Computed values

GGA-PBEsol gives the (11-20) surface of InGa3N2Sb2 [R3m] (5.7 Å film) a CBM depth below vacuum of 4.46 eV.

MVS predicts that the (001) surface of LiVSi2O6 [C2/c] (9.9 Å film) has a CBM depth below vacuum of 5.02 eV.

HISS+SOC gives a (10-10) slab of potassium rhodium selenide (KRhSe2) [P-3m1] (film 9.9 angstroms in thickness) a CBM depth below vacuum of 3.34 eV.

r2SCAN meta-GGA predicts that the point defect S_P× in a sheet of CaPS3 (40 atoms/cell) (remark: doubtful) has a CBM depth below vacuum of 4.76 eV.